DFT results

zinc-blende InP (F-43m), interstitial O, neutral; PBEsol (partly with r²SCAN force constants) + T-matrix (remark: not checked against measurements; rough, as an atom is too loosely held to be harmonic); resonance frequency for phonon scattering 0.89 THz
zinc-blende AlP (F-43m), Sn on Al's site, charge +1; r²SCAN + T-matrix (remark: not checked against measurements; the defect's scattering is probably a little low; a weak resonance can come from the cell's size); resonance frequency for phonon scattering 2.6 THz
3C-CSi (F-43m), W-for-C substitution, defect charge +2, W relaxes away from the ideal site; r²SCAN + T-matrix (remark: not checked against measurements; the defect's scattering is probably a little low; a weak resonance can come from the cell's size); resonance frequency for phonon scattering 3.6 THz
zinc blende BP (F-43m), Sb-for-B substitution, q = +1, spin S = 1/2; PBEsol (partly with r²SCAN force constants) + T-matrix (remark: not checked against measurements; leaves out scattering by the defect's spin or reorientation; from a small supercell, whose images affect the defect strongly); resonance frequency for phonon scattering 2.7 THz
alpha-Al2O3 (R-3c), Ge on Al's site, charge -1; r²SCAN + T-matrix (remark: not checked against measurements; the defect's scattering is probably a little low; a weak resonance can come from the cell's size); resonance frequency for phonon scattering 4.1 THz
C (Fd-3m), substitutional Hf, charge state q = 0; r²SCAN + T-matrix (remark: not checked against measurements); resonance frequency for phonon scattering 3.4 THz
ZB AsIn, Mg-for-In substitution, defect charge of -1; HSE06 (partly with r²SCAN force constants) + T-matrix (remark: not checked against measurements; the defect's scattering is probably a little low; a weak resonance can come from the cell's size; the change in the bonds probably reaches beyond the atoms calculated); resonance frequency for phonon scattering 2.5 THz
ZB AsGa, Pd-for-Ga substitution, defect charge of -1; HSE06 (partly with r²SCAN force constants) + T-matrix (remark: not checked against measurements; the defect's scattering is probably a little low; a weak resonance can come from the cell's size; rough, as its electronic state depends on the k-points; rough, as an atom is too loosely held to be harmonic; the force constants are rough); resonance frequency for phonon scattering 0.74 THz
zinc blende AsB, Co-for-B substitution, defect charge -1, spin magnetic moment 3 μB; HSE06 (partly with r²SCAN force constants) + T-matrix (remark: not checked against measurements; leaves out scattering by the defect's spin or reorientation; from a small supercell, whose images affect the defect strongly); resonance frequency for phonon scattering 3.7 THz
cubic AlSb, Be-for-Al substitution, defect charge of -1; PBEsol (partly with r²SCAN force constants) + T-matrix (remark: not checked against measurements; the defect's scattering is probably a little low; a weak resonance can come from the cell's size); resonance frequency for phonon scattering 2.8 THz
Ge-I, substitutional Au, defect charge of -1; r²SCAN + T-matrix (remark: not checked against measurements; rough, as its electronic state depends on the k-points; sensitive to a small gap between the defect's levels); resonance frequency for phonon scattering 1.3 THz
rock salt MgO, Sn-for-Mg substitution, defect charge of +2; PBEsol (partly with r²SCAN force constants) + T-matrix (remark: not checked against measurements; the defect's scattering is probably a little low; a weak resonance can come from the cell's size); resonance frequency for phonon scattering 4.6 THz
diamond cubic Si (Fd-3m), S on Si's site, charge +1, 1 unpaired electron; HSE06 (partly with r²SCAN force constants) + T-matrix (remark: not checked against measurements; leaves out scattering by the defect's spin or reorientation; from a small supercell, whose images affect the defect strongly); resonance frequency for phonon scattering 2.4 THz
BN (F-43m), Mg on B's site, charge -1; HSE06 (partly with r²SCAN force constants) + T-matrix (remark: not checked against measurements; the defect's scattering is probably a little low; a weak resonance can come from the cell's size); resonance frequency for phonon scattering 9.3 THz
zinc-blende GeSi (F-43m), Pd on Si's site, ordered model, neutral; r²SCAN + T-matrix (remark: not checked against measurements; rough, as its electronic state depends on the k-points; the real, disordered material conducts heat much less well; rough, as an atom is too loosely held to be harmonic); resonance frequency for phonon scattering 0.37 THz
beta-N4Si3 (P63/m), O interstitial, defect charge of -2; PBEsol (partly with r²SCAN force constants) + T-matrix (remark: not checked against measurements; the defect's scattering is probably a little low; a weak resonance can come from the cell's size; this method makes the pure crystal's conductivity far too high); resonance frequency for phonon scattering 5.1 THz
wurtzite GaN (P63mc), Al interstitial, defect charge of +3; PBEsol (partly with r²SCAN force constants) + T-matrix (remark: not checked against measurements; the defect's scattering is probably a little low; a weak resonance can come from the cell's size); resonance frequency for phonon scattering 2.9 THz